Calculated properties

Ag2Pd (Immm), at 9 GPa
functional: EAM (force field)
volume: 15.2 Å³/atom

ZnSnO2 (P4mm), at 1 GPa
functional: DFT-LDA
volume: 15.4 Å³/atom

AuNa5O2S (P4/mmm), -2.4% biaxial strain in the (001) plane
functional: PBE+D3
theoretical band gap: 2.02 eV

As3SbSe3Te3 (Pm)
functional: PBE+D3(BJ)
remark: without LO-TO splitting
top optical phonon: 213 cm-1

Ti2LaKO6 (I-42m), +0.8% biaxial strain in the (001) plane
functional: DFT (PBE)
energy relative to the unstrained cell: 1.300 meV/atom
mean in-plane stress, positive in tension: 2.379 GPa

Al4PAs2Sb (Pmm2)
functional: MACE-MPA-0 (machine-learned potential)
remark: without LO-TO splitting
top optical phonon: 383 cm-1

EuMg (Pm-3m), -3% uniaxial strain along [001]
functional: r2SCAN meta-GGA
mean Fermi velocity: 2.533 10⁵ m/s
largest spin moment on one atom: 6.567 μB

SnZn2GeO6 (R3), -1.2% biaxial strain in the (0001) plane
functional: DFT-LDA
remark: doubtful
energy relative to the unstrained cell: 4.145 meV/atom

Cu2ClBr (P3m1)
functional: SevenNet-l3i5 (machine-learned potential)
volume: 21.4 Å³/atom

HfSiO4 (P2_1)
functional: DFT (PBEsol)
lattice constant a: 7.921 Å
lattice constant b: 7.947 Å
lattice constant c: 7.922 Å
density: 3.604 g/cm³
mean distance to the nearest neighbour: 1.723 Å
β of the conventional cell: 90.44 °
observed: HfSiO4 (tetragonal, I41/amd): density 7 g/cm³ (298 K)

TiBa2O4 (I4/mmm), on the lattice of Ba2HfO4
functional: DFT (PBEsol)
elastic constant C33: 97.12 GPa
elastic constant C44: 43.85 GPa

BiGaInI (P6_3mc)
functional: r2SCAN+D3(BJ)
remark: doubtful: it includes the strain energy of another functional's geometry
energy of formation: -0.14 eV/atom

VPt2Se4Te2 (P-3m1)
functional: PBE+D3(BJ)
net moment: 0.16 μB/atom

Cr2PbGeO6 (P4mm), on the lattice of PbTi2GeO6
functional: rev-vdW-DF2
density of states within about 0.2 eV of the Fermi level: 0.449 states/eV per atom
spin polarisation near the Fermi level: 100 %
largest spin moment on one atom: 2.107 μB

perovskite MnRbF3 (Pm-3m), +2% biaxial strain in the (001) plane
functional: PBE+U
net moment: 0.00 μB/atom

CsCu2I3 (Cmcm)
functional: PET-OMat-S (machine-learned potential)
remark: without LO-TO splitting
top optical phonon: 143 cm-1